First-principles data

At the DFT (PBEsol) level, YGa2 (space group P6/mmm) (-1.5% uniaxial strain along [0001]) (remark: without LO-TO splitting) shows a maximum zone-center phonon frequency (no LO-TO splitting) of 272 1/cm.
According to DFT (PBE), hexagonal PtNiGe (space group P6<sub>3</sub>/mmc) has an electronic density of states near the Fermi level (within about 0.2 eV) of 0.636 states/eV per atom.
At the rev-vdW-DF2 level, WC-type NbN (space group P-6m2) (+2.25% biaxial strain in the (0001) plane) shows an electronic density of states near the Fermi level (within about 0.2 eV) of 0.133 states/eV per atom, a strain-induced change in total energy of 23.96 meV/atom and a mean biaxial stress (tension positive) of 15.08 GPa.
At the DFT (PBEsol) level, tetragonal Ti<sub>2</sub>V<sub>2</sub>CN (space group I-4m2) shows a density ρ of 5.279 g/cm^3, an average nearest-neighbor distance ⟨d<sub>NN</sub>⟩ of 1.978 Å, a cell length a of 4.081 Å, a cell parameter along the c axis of 8.449 Å and a ⟨d<sub>NN</sub>⟩ (V site, 3-fold coordination) of 2.018 Å.
At the DFT (PBEsol) level, trigonal MgCd<sub>4</sub>ZnS<sub>6</sub> (space group P3m1) ((10-10) plane strained biaxially by +1.2%) shows a cell volume per atom of 23.7 Å^3/atom.
According to r2SCAN+SOC, cubic perovskite AlBiO<sub>3</sub> (space group Pm-3m) (at 5 GPa) has a calculated E<sub>g</sub> (direct) of 1.926 eV.
At the r2SCAN+D3(BJ) level, trigonal LaInTe<sub>3</sub> (space group P3m1) shows an elastic stiffness coefficient c<sub>33</sub> of 33.23 GPa, an elastic stiffness coefficient c<sub>44</sub> of 11.44 GPa and a Poisson's ratio from the Hill-averaged bulk and shear moduli of 0.306.
At the DFT (PBEsol) level, tetragonal WMoO<sub>6</sub> (space group P4mm) shows a cell length a of 5.304 Å, a cell parameter along the c axis of 3.964 Å, a density ρ of 5.596 g/cm^3 and an average nearest-neighbor distance ⟨d<sub>NN</sub>⟩ of 1.817 Å.
At the PET-MAD-S 1.6 (machine-learned potential) level, monoclinic TaNbO<sub>5</sub> (space group Cm) ((001) plane strained biaxially by -1.5%) shows a strain-induced change in total energy of 4.221 meV/atom and a mean biaxial stress (tension positive) of -2.522 GPa.
At the PW91 level, orthorhombic TaCrH (space group Amm2) shows an electronic density of states near the Fermi level (within about 0.2 eV) of 0.593 states/eV per atom and a mean Fermi velocity ⟨v<sub>F</sub>⟩ of 3.920 10⁵ m/s.
At the DFT (PBEsol) level, rhombohedral Cd<sub>5</sub>S<sub>3</sub>Se<sub>2</sub> (space group R3m) (uniaxial [0001] strain of -0.75%) shows a cell length a of 4.206 Å, a cell parameter along the c axis of 51.05 Å, a density ρ of 5.200 g/cm^3, an average nearest-neighbor distance ⟨d<sub>NN</sub>⟩ of 2.551 Å, a min. S–1NN distance of 2.520 Å and a distance from S to its farthest first-shell neighbor of 2.546 Å.
According to DFT (PBEsol), hexagonal CdSe (cadmium selenide) (space group P6<sub>3</sub>mc) (with the lattice vectors of CdS) has an average nearest-neighbor distance ⟨d<sub>NN</sub>⟩ of 2.526 Å and a ⟨d<sub>NN</sub>⟩ (Se site, 4-fold coordination) of 2.526 Å.